Simulation summary

r2SCAN run on Sr2La3N3H4 in I4/mmm finished: average volume per atom = 17 Å³ per atom